Computed values

We ran r²SCAN on MgZr2Rh3 (P4/mmm) and found that its EFG Vzz (Mg) is -0.01 ×10²¹ V/m², its EFG Vzz (Zr) is 2.67 ×10²¹ V/m², its zirconium electric field gradient (EFG) asymmetry parameter is 0.00, its Zr quadrupolar coupling magnitude is 11.3 MHz and its highest ν_NQR(Zr) is 3.40 MHz.